Calculated properties

Cu4K4SeS3 (#44) by vdW-DF-cx (remark: doubtful: it includes the strain energy of another functional's geometry) => energy of mixing from KCuSe and KCuS in the P63/mmc structure 4.613 meV/atom